First-principles data

With r2SCAN meta-GGA, we obtain for Ba incorporated on the Rb sublattice (4-fold site) in PdRb<sub>2</sub>O<sub>2</sub> in Cmc2<sub>1</sub> (site fraction 1/12) a ΔE<sub>sub</sub> of -0.9 eV.